Computed values

RPBE//rev-vdW-DF2 predicts that AlH(CH3)2* → Al(CH3)2* + H* on Al/Ni-terminated NiAl(110) with 7.5 preadsorbed CH3 per nm² (cell cross-section 0.94 nm^2) (remark: this method puts whole depositions too far uphill; the layer rearranges into a lower form than its reference; an adsorbed state may be short-lived; the layer rearranges into a higher form than its reference, and a lower one may exist; the layer has a lower arrangement that the search missed) has a ΔE of reaction with adsorbates at infinite separation of -0.22 eV.

r2SCAN+rVV10//rev-vdW-DF2 gives Si2H6* scission to SiH3SiH2* + H* on Si-terminated CoSi2 (111) precovered by 2.7 C5H5 (Cp) nm⁻² (cell cross-section 1.49 nm^2) (remark: not checked against measurements; the layer rearranges into a higher form than its reference, and a lower one may exist; the search may have missed a lower arrangement of the layer) a ΔE of reaction with adsorbates at infinite separation of -0.55 eV.

optB88-vdW//rev-vdW-DF2 predicts that the elementary step ZrBr2* → ZrBr* + Br* on the Si-terminated ZrSi2(021) surface, axes c < a < b (remark: this method puts whole depositions too far uphill) has a ΔE of reaction with adsorbates at infinite separation of 0.07 eV.

rev-vdW-DF2//r2SCAN+rVV10 gives the ligand transfer Cl* + Hdmae → dmae* + HCl (dmae = 2-dimethylaminoethoxide), which hands dmae to a top Ni atom (originally bonded to 5 Cl) on NiCl2(10-14) (1.44 nm² cell) (remark: not checked against measurements; the product has a lower form) an energy of the separated products relative to the separated reactants of -0.29 eV and a desorption energy (E_des) of the gas-phase product of 0.30 eV.

r2SCAN+rVV10 predicts that the reaction Ge2H5* → GeH2* + GeH3* (decomposition of an adsorbed fragment; the group's GeH3 moves to a surface Si atom that is three or more bonds from its site, and its Ge atom bonds to a surface Ge atom that is two bonds from its site) at the two atoms of one dimer (Si-Ge2H5 and Si-H) on otherwise clean Si0.5Ge0.5(001)-(2×1) coherently strained to Si (−2.0% strain) (periodic surface cell, 2.36 nm²) (remark: not checked against measurements; a bare dimer is flat rather than buckled in some state; a state with two lone dangling bonds may have a lower, spin-polarized form; its electronic state is in doubt; one random arrangement of the alloy; other bonds change too; the surface rearranged as it relaxed) has an energy of reaction of -0.07 eV.

r2SCAN+rVV10//rev-vdW-DF2 predicts that the dissociation of adsorbed CH3CH2C into adsorbed CH3CHC and H on Si/Ti-terminated C54 TiSi2(131) (a < b < c setting) (remark: not checked against measurements) has a ΔE of reaction with adsorbates at infinite separation of 0.31 eV.

RPBE//rev-vdW-DF2 gives the reaction Al(Me-amd)(C2H5)* → Al(Me-amd)* + C2H5* on Al/Cu-terminated η2-CuAl(001) (axes b < c < a) (Me-amd: N,N'-dimethylacetamidinate) (remark: this method puts whole depositions too far uphill) a ΔE of reaction with adsorbates at infinite separation of 0.81 eV.

r2SCAN+rVV10//rev-vdW-DF2 gives the reaction Ru(Me-amd)2(CO)2* → Ru(Me-amd)2(CO)* + CO* on Ru/Si-terminated CsCl-type RuSi(110) (Me-amd: N,N'-dimethylacetamidinate) (remark: this method puts whole depositions too far uphill) a ΔE of reaction with adsorbates at infinite separation of -2.69 eV.

r2SCAN+rVV10//rev-vdW-DF2 predicts that the reaction PF* → F* + P* on Ni/Si-terminated NiSi(010) (axes b < a < c) (remark: not checked against measurements) has a ΔE of reaction with adsorbates at infinite separation of -1.51 eV.

optB88-vdW//rev-vdW-DF2 predicts that the reaction Ni(tmeda)* → Ni* + tmeda* on Al-terminated Ni2Al3(10-11) (tmeda: tetramethylethylenediamine) (remark: this method puts whole depositions too far uphill) has a ΔE of reaction with adsorbates at infinite separation of 0.19 eV.

RPBE//rev-vdW-DF2 predicts that the reaction Al(CH3CH(CH2)CH3)F* → AlF* + CH3CH(CH2)CH3* on Al-terminated D023-ZrAl3(110) (remark: this method puts whole depositions too far uphill) has a ΔE of reaction with adsorbates at infinite separation of 0.43 eV.

r2SCAN on r2SCAN+rVV10 geometries predicts that the reaction C=C + HBr → C(Br)-CH of one molecule with one C=C bond in hydrogenated amorphous carbon (a-C:H) with 36% H (modelled as C96H54) (at one 1.34 Å bond picked as typical, with the attacked C bonded to 1 H and 2 C, and the double bond's other C to 3 C at angles of 113° and 127° to the bond) (remark: the same calculation in r2SCAN+rVV10 missed its lab check on reaction energies; the glass is a bond-switching model) has a Δ_rE relative to the infinitely separated molecule and glass, negative if exoergic of 0.91 eV.

r2SCAN+rVV10//rev-vdW-DF2 predicts that the reaction MoH2Cp2* + O* → MoH2(Cp)* + cyclo[CH(O)CHCHCHCH]* on Mo(110) (remark: this method puts whole depositions too far uphill; an adsorbate's ring lies on the surface, and has nearly left its metal) has a ΔE of reaction with adsorbates at infinite separation of 1.35 eV.

PBE0-D3(BJ) on r2SCAN+rVV10 geometries gives the reaction Si-CH3 + HBr → Si-Br + CH4 of one molecule with one Si-CH3 bond in OSG network (SiCOH) of composition Si22C22O33H66 with as many CH3 groups as silicon atoms (scission of one 1.85 Å bond chosen for its low-energy product, with 2 O and 2 C around the attacked silicon and 3 H and 1 Si around the leaving carbon, whose other bonds lie 111°, 111° and 112° from it) (remark: the same calculation in r2SCAN+rVV10 missed its lab check on reaction energies; the glass is a bond-switching model) an overall reaction energy from the separated molecule and glass to the reacted glass and gaseous by-product (negative if exothermic) of -1.19 eV.

rev-vdW-DF2 gives the reaction COOH* → CO2* + H* on Rh(100) (remark: not checked against measurements) a ΔE of reaction with adsorbates at infinite separation of 0.10 eV.

rev-vdW-DF2//r2SCAN+rVV10 predicts that the etch step (*O)2Si(OH)2 + H2O(g) → (*O)Si(OH)3 + *OH (H2O breaking the Si-O back bond, with a neighbouring group of the surface as the proton's relay; once the site has reacted with 1 H2O) on non-crystalline SiO2 with free OH at an areal density of 1.4 nm⁻² (initial d(Si-O) = 1.61, 1.63, 1.63, 1.64 Å at the reacting Si, 1.63 Å bond broken, cell area 1.45 nm²) (remark: not checked against measurements; one patch of a glass that a learned potential made; one site of one small amorphous model; other bonds change too; the surface is metastable, as it has a lower form) has a relative energy of the product (separated reactants = 0) of 0.51 eV.

RPBE//rev-vdW-DF2 gives the reaction MoCl2* → MoCl* + Cl* on Si-terminated Mo5Si3(110) (remark: this method puts whole depositions too far uphill) a ΔE of reaction with adsorbates at infinite separation of -0.13 eV.

optB88-vdW//rev-vdW-DF2 gives the reaction SiHCl3* → SiHCl2* + Cl* on Si-terminated Mo3Si(110) precovered with 3.7 N(CH3)2 per nm² (cell cross-section 1.35 nm^2) (remark: not checked against measurements; the layer rearranges into a higher form than its reference, and a lower one may exist; the search may have missed a lower arrangement of the layer) a ΔE of reaction with adsorbates at infinite separation of -0.84 eV.

RPBE//r2SCAN+rVV10 predicts that the ligand transfer F* + SiCl(CH3)3 → Cl* + SiF(CH3)3, which hands Cl to a top Mg atom (originally bonded to 5 F) on (110) facet of MgF2 (1.58 nm^2 surface supercell) (remark: not checked against measurements; the ligand ends on another atom) has an energy of the separated products relative to the separated reactants of 0.18 eV and a desorption energy (E_des) of the gas-phase product of -0.40 eV.

optB88-vdW//rev-vdW-DF2 gives SiHOC(CH3)(CHC(CH3)(O))* → acac* + SiH* over ScSi(010), Sc/Si termination, axes c < a < b (acac: acetylacetonate) (remark: not checked against measurements) a ΔE of reaction with adsorbates at infinite separation of -0.63 eV.

rev-vdW-DF2 on r2SCAN+rVV10 geometries predicts that the reaction Al-O + HCl → Al-Cl + H-O of one molecule with one Al-O bond in amorphous Al3O3N (mean over 3 typical bonds) (remark: the same calculation in r2SCAN+rVV10 missed its lab check on reaction energies; a learned potential made the glass; the search is unsure in glasses with a metal; many such bonds gave no path; at some sites the attacked bond doesn't fully break) has a Δ_rE relative to the infinitely separated molecule and glass, negative if exoergic of 2.64 eV.

HSE06-D3(BJ)//r2SCAN+rVV10 predicts that the etch step (*Ge)GeF3 + HCl(g) → *GeH + GeClF3(g) (HCl breaking the last Ge-Ge back bond; once the site has reacted with 2 F2) on Ge(111), with one F on each top Ge atom (1.25 nm² cell) (remark: not checked against measurements; an adsorbed atom starts beneath the surface; other bonds change too) has an energy of the separated products relative to the separated reactants of 0.88 eV and an E(adsorbed products) − E(separated reactants) of 0.36 eV.

r2SCAN+rVV10 gives the etch step *WOF2 + *F → WOF3(g) (the W is an adatom, and takes F from the terrace) on (110) surface of tungsten carrying 0.9 F per nm² on the terrace (1.13 nm^2 surface supercell) (remark: not checked against measurements; the open-shell product is less sure) a ΔE_rxn (to separated products) of 4.90 eV, a desorption energy (E_des) of the gas-phase product of 4.53 eV and a negative of the adsorption energy of the gaseous product in its most stable adsorbed form found of 5.01 eV.

optB88-vdW//rev-vdW-DF2 gives Al(CH3)2Cl* → Al(CH3)2* + Cl* on Al/Cu-terminated θ-CuAl2(101) (remark: this method puts whole depositions too far uphill) a ΔE of reaction with adsorbates at infinite separation of 0.13 eV.